{"formula": "bare Ru(0001)", "case": "RuO4 adsorbed on a full inhibitor layer of benzenethiol (bound by PhSH → C6H5S* + ½ H2; 1.9 per nm²), less one molecule per cell,, 1.57 nm² cell, gas at 10 Pa", "xc": "transition-state theory on r2SCAN+rVV10", "remark": "not checked against measurements; with estimated vibrations", "log10 of the equilibrium site occupancy (fraction of sites) by the intact molecule at 250 °C, neglecting reactions": 0.0}
{"formula": "amorphous HfO2 with 6.7×10¹⁴ OH/cm²", "case": "tetrakis(dimethylamido)hafnium adsorbed on a full inhibitor layer of (3-aminopropyl)triethoxysilane (bound by APTES + H* → SiC7H18NO2* + C2H6O; 1.7 per nm²), supercell area 1.19 nm², p_gas = 10 Pa", "xc": "transition-state theory on rev-vdW-DF2//r2SCAN+rVV10", "remark": "not checked against measurements; one patch of a glass that a learned potential made; with estimated vibrations", "log10 of the equilibrium site occupancy (fraction of sites) by the intact molecule at 250 °C, neglecting reactions": -8.5}
{"formula": "amorphous SiO2 with a methylated surface, used as a model of SiOCH, having 2.8 Si-CH3 and 1.4 OH per square nanometer", "case": "HCl adsorbed on a full inhibitor layer of acetic acid (bound by AcOH + OH* → C2H3O2* + H2O; 0.7 per nm²), supercell area 1.45 nm², p_gas = 10 Pa", "xc": "transition-state theory on rev-vdW-DF2//r2SCAN+rVV10", "remark": "r2SCAN+rVV10 missed its lab check on layers' densities and losses; one patch of a glass that a learned potential made; the slab may have a lower form", "log10 of the equilibrium site occupancy (fraction of sites) by the intact molecule at 250 °C, neglecting reactions": -7.5}
{"formula": "W(110) (clean surface)", "case": "HfCl4 adsorbed on a full inhibitor layer of (dimethylamino)dimethyl(3,3,3-trifluoropropyl)silane (bound by SiMe2(C2H4CF3)(NMe2) → SiC6H13NF3* + CH3*; 1.3 per nm²), supercell area 1.48 nm², p_gas = 10 Pa", "xc": "transition-state theory on rev-vdW-DF2//r2SCAN+rVV10", "remark": "not checked against measurements; the inhibitors move aside, over an unknown barrier; with estimated vibrations", "log10 of the equilibrium site occupancy (fraction of sites) by the intact molecule at 250 °C, neglecting reactions": -0.2}